Calculated properties

gamma-InSe (R3m), Sn on Se's site, on the 3a site with 3 In neighbours at a mean 2.65 Å by DD-RSH-CAM -> distance from the Sn atom to its nearest neighbour, Se (charge +2) 2.82 Å, displacement of the Sn atom from the lattice site (charge +2) 2.63 Å